Within DFT-PBEsol, the (1 1 0) face of AlMoTi2 (Fm-3m, No. 225) (4.4 Å thin film) is found to have an electron work function of 4.27 eV. The (0 1 0) face of ZrHfSi2 (Pmc2_1, No. 26) (15.9 Å thin film) was studied in BLYP, where its electron work function equals 3.19 eV. The (010) surface of Ga (Cmce) (3.8 Å film) was studied in DFT (LDA), where its electron work function equals 4.21 eV. In experiments on Ga (Cmce), the work function is 4.2 eV (metallic). Within DFT-r2SCAN, a (100) film of TiHfGeSi3 (film thickness ~9 Å, plane indexed on the ordered lattice, Pt replacing the outermost Ge atoms) is found to have an electron work function of 4.12 eV. A sheet of VSe2 (biaxial strain ε_∥ = +1.5%) was studied in DFT-PBE (remark: not the ground state), where its electron work function equals 5.02 eV. The (0 1 0) face of GaNiPdAs (Pmn2_1, No. 31) (11.3 Å thin film) was studied in DFT (LDA), where its electron work function equals 4.99 eV. Within DFT-PBE, the (110) surface of CoRh (P4/mmm) (7.5 Å film) is found to have an electron work function of 4.88 eV. Within DFT-PBEsol, the (110) surface of MoGeSi (I4mm) (9.2 Å film) is found to have an electron work function of 4.32 eV. Within DFT-PBE, the (1 0 0) face of β-Sn (I4_1/amd, No. 141) (17.8 Å thin film) is found to have an electron work function of 4.03 eV. Experimentally, it has a work function of 4.4 eV ((100) face). Cl_{Se} (next to 1 Hf and 2 Ta) in a sheet of TaHfSe4 (biaxial strain ε_∥ = -3%, Cl doping level 6.25%) was studied in DFT-r2SCAN, where its electron work function equals 4.74 eV. Within WC, a (10-10) film of TaN (about 8 Å thick, with hafnium in place of the outermost tantalum) is found to have an electron work function of 3.87 eV. Within DFT-PBE, the (10-10) face of α-Hf (11.0 Å thin film) is found to have an electron work function of 3.91 eV. In the lab, Hf (P63/mmc) shows a work function of 3.53 eV (Richardson plot, bulk metal, thermionic emission). Within DFT (LDA), a sheet of CdNiTiTe4 (remark: doubtful) is found to have an electron work function of 4.81 eV. Within DFT (LDA), the (100) surface of orthorhombic PtSi (Pnma) (11.2 Å film) is found to have an electron work function of 5.21 eV. When PtSi (Pnma) is measured, the work function is 5.4 eV (approximate mid-value of reported values). Within DFT-PBE, the (11-20) face of Al3CuTi (P3m1, No. 156) (8.3 Å thin film) is found to have an electron work function of 3.92 eV. Within DFT-PBEsol, the (1 0 0) face of T′-phase CuLa2O4 (10.0 Å thin film) is found to have an electron work function of 4.25 eV.